DFT (LDA) predicts that InAl2N3 (Cmc21) has an E_form of -1.18 eV per atom.
the study of a defect (r2SCAN, against HSE06's band edges) predicts that interstitial Li in Zn2SnSiP4 (#82) has a ΔHf of the defect at EF = E_VBM + Eg/2 in its most favorable growth limit of 0.76 eV and an interstitial formation energy at mid-gap (elemental reference) of -0.33 eV.
DFT-HSE06 predicts that Ag2ZnSnS4 (I-42m) has a valence-band Nv*K* at the HSE06 level of 1.9, a hole mass mh along the lowest-mass direction with the HSE06 hybrid functional of 0.82 m₀, a maximum effective mass of holes over all directions with the HSE06 hybrid functional of 1.00 m₀, a minimum vertical separation between the two highest valence bands near the VBM (HSE06) of 0.02 eV, an assured hole complexity factor calculated with the HSE06 hybrid functional of 1.9 and an assured hole DOS mass mdh calculated with the HSE06 hybrid functional of 1.43 m₀.
r2SCAN+rVV10 predicts that MnSbSe4 (#12) has a monolayer ionization potential of 5.31 eV, a vacuum level difference across the freestanding monolayer of 0.00 eV, a computed band gap shift of the free-standing single layer relative to the bulk of 0.00 eV, a net magnetic moment per unit area of a freestanding monolayer of 11.4 μB per nm² and an exfoliation energy per unit area of 20.0 meV Å⁻².
DFT-r2SCAN predicts that Mn3Co4Si (#166) has a root-mean-square band velocity at EF of 2.37 10⁵ m/s, a plasma frequency ωp along a of 2.87 eV, a plasma frequency along the b axis of 2.87 eV and an ωp,c of 2.37 eV.
DFT-r2SCAN gives Bi2NiO6 (P42/mnm) a G of 67 GPa and a Young's modulus of 176 GPa.
DFT-r2SCAN gives Hf2CdN (Cmcm) a K0 of 145 GPa.
DFT-r2SCAN gives VO (C2/m) an E_form of -2.23 eV per atom. In the lab, VO (face-centred cubic, Fm-3m) shows a formation enthalpy of -431.8 kJ/mol (298 K).